Calculated properties

r²SCAN gives calcium silicon nitride (Cmce, orthorhombic) an electron mass (along c) of 1.1 m_e, an electron mass (along b) of 1.3 m_e and an electron mass (along a) of 2.3 m_e. r2SCAN+rVV10 predicts that K2SrBr2Cl2 (C2/m, monoclinic) has an electron mass (at 9° from [101]) of 0.38 m_e, an electron mass (along b) of 0.39 m_e and an electron mass (at 13° from [10−1]) of 0.43 m_e. Experiment gives SiO2 (amorphous) an electron mass of 0.5 m_e (film, tunnelling effective mass, thermally grown thin oxide, Fowler-Nordheim tunnelling). r²SCAN predicts that silica (C2/m, monoclinic) has an electron mass (at 6° from c) of 0.66 m_e, an electron mass (along b) of 0.67 m_e and an electron mass (at 6° from the normal to the bc plane) of 0.74 m_e. r²SCAN predicts that CaBO2(OH) (P21, monoclinic) has an electron mass (normal to the bc plane) of 0.45 m_e, an electron mass (along b) of 0.61 m_e and an electron mass (along c) of 0.62 m_e. r2SCAN+rVV10 predicts that LaSe2F (Pm, monoclinic) has an electron mass (at 18° from [10−1]) of 0.25 m_e, an electron mass (along b) of 0.54 m_e and an electron mass (at 10° from [101]) of 0.60 m_e. r2SCAN+U gives kieserite-type MnSeO4·H2O an electron mass (at 15° from the normal to the ab plane) of 0.60 m_e and an electron mass (across that direction) of 0.53 m_e. r²SCAN gives LiCdSbF6 (P312, trigonal) an electron mass (in the ab plane) of 0.79 m_e and an electron mass (along c) of 0.76 m_e. r2SCAN+rVV10 predicts that Ba5CaTe6 (C2/m, monoclinic) has an electron mass (at 9° from a) of 0.38 m_e, an electron mass (at 9° from the normal to the ab plane) of 0.39 m_e and an electron mass (along b) of 0.40 m_e.